DFT results

Formula  System  Method  Remark  Result
interstitial H in amorphous InGaZnO4 of low density (5.24 g/cm³)  168-atom sample no. 7, Fermi level at the conduction band minimum, against ½H2  DD-PBE0  a learned potential made the glass; not checked against measurements; includes a lasting rearrangement of the glass  formation energy E$_f$ at the most favorable site for OH with two neighboring trapped electrons at charge -1 -1.37 eV
V_O in amorphous In-Ga-Zn-O (In:Ga:Zn = 2:1:3 at. ratio)  sample #4 (162 atoms), Fermi level at the CBM, relative to ½O$_2$  HSE06 (relaxed in HSE06)  a learned potential made the glass; not checked against measurements  defect formation energy at the lowest-energy site, q = 0 2.47 eV
interstitial H in amorphous In-Zn oxide (In:Zn = 1:3)  mean over samples, Fermi level at the conduction band minimum, against ½H2  r2SCAN  a learned potential made the glass; not checked against measurements  defect formation energy at the lowest-energy site, q = +1 -1.51 eV; energy of formation at the most favourable site (charge -1, only the hydride included at -1) 1.17 eV
V_O in amorphous In-Ga-Zn-O (In:Ga:Zn = 1:3:6 at. ratio)  sample #2 (154 atoms), Fermi level at the CBM, relative to ½O$_2$  r2SCAN  a learned potential made the glass; not checked against measurements  defect formation energy at the lowest-energy site, q = 0 2.80 eV
an O vacancy in amorphous In-Ga-Zn oxide (In:Ga:Zn = 5:1:6)  mean over samples, Fermi level at the conduction band minimum, against ½O2  HISS  a learned potential made the glass; not checked against measurements  defect formation energy at the lowest-energy site, q = +2 2.63 eV; defect formation energy at the lowest-energy site, q = 0 2.86 eV
V_O in amorphous In-Ga-Zn-O (In:Ga:Zn = 2:1:1 at. ratio)  sample #4 (171 atoms), Fermi level at the CBM, relative to ½O$_2$  HSE06 (relaxed in HSE06)  a learned potential made the glass; not checked against measurements  defect formation energy at the lowest-energy site, q = 0 2.47 eV
hydrogen interstitial defect in a-In-Ga-O, In/Ga = 2/1  sample #2 (180 atoms), Fermi level at the CBM, relative to ½H$_2$  HSE06  a learned potential made the glass; not checked against measurements  defect formation energy at the lowest-energy site, q = +1 -1.08 eV; energy of formation at the most favourable site (charge -1, only the hydride included at -1) 1.12 eV
an O vacancy in amorphous In-Ga-Zn oxide (In:Ga:Zn = 3:1:1)  168-atom sample no. 2, Fermi level at the conduction band minimum, against ½O2  DD-PBE0  a learned potential made the glass; not checked against measurements  defect formation energy at the lowest-energy site, q = +2 1.59 eV; defect formation energy at the lowest-energy site, q = 0 2.62 eV
V_O in amorphous In-Ga-Zn-O (In:Ga:Zn = 4:1:1 at. ratio)  sample #7 (174 atoms), Fermi level at the CBM, relative to ½O$_2$  DD-PBE0  a learned potential made the glass; not checked against measurements  defect formation energy at the lowest-energy site, q = +2 2.39 eV
V_O defect in amorphous Ga-Zn oxide, Ga/Zn = 2/1  sample #8 (168 atoms), Fermi level at the CBM, relative to ½O$_2$  HSE06  a learned potential made the glass; not checked against measurements  defect formation energy at the lowest-energy site, q = 0 2.57 eV
V_O in amorphous In-Ga-Zn-O (In:Ga:Zn = 1:1:2 at. ratio)  sample #1 (162 atoms), Fermi level at the CBM, relative to ½O$_2$  DD-PBE0  a learned potential made the glass; not checked against measurements; corrected for the glass's own relaxation  defect formation energy at the lowest-energy site, q = +2 3.33 eV
an O vacancy in amorphous In-Zn oxide (In:Zn = 1:5)  150-atom sample no. 3, Fermi level at the conduction band minimum, against ½O2  r2SCAN  a learned potential made the glass; not checked against measurements; corrected for the glass's own relaxation  defect formation energy at the lowest-energy site, q = +2 1.70 eV
hydrogen interstitial defect in a-In-Zn-O, In/Zn = 1/2  sample #4 (156 atoms), Fermi level at the CBM, relative to ½H$_2$  DD-PBE0  a learned potential made the glass; not checked against measurements  defect formation energy at the lowest-energy site, q = +1 -0.99 eV; energy of formation at the most favourable site (charge -1, only the hydride included at -1) 0.67 eV
V_O in amorphous In-Ga-Zn-O (In:Ga:Zn = 3:2:1 at. ratio)  sample #6 (174 atoms), Fermi level at the CBM, relative to ½O$_2$  HSE06  a learned potential made the glass; not checked against measurements  defect formation energy at the lowest-energy site, q = +2 1.88 eV; defect formation energy at the lowest-energy site, q = 0 2.56 eV
H interstitial in amorphous In-Ga-Zn-O (In:Ga:Zn = 1:3:2)  sample #8 (168 atoms), Fermi level at the CBM, relative to ½H$_2$  r2SCAN  a learned potential made the glass; not checked against measurements  defect formation energy at the lowest-energy site, q = +1 -0.90 eV; energy of formation at the most favourable site (charge -1, only the hydride included at -1) 0.61 eV
V_O defect in amorphous In-Ga oxide, In/Ga = 3/1  sample #8 (180 atoms), Fermi level at the CBM, relative to ½O$_2$  HSE06 (relaxed in HSE06)  a learned potential made the glass; not checked against measurements; corrected for the glass's own relaxation  defect formation energy at the lowest-energy site, q = +2 1.10 eV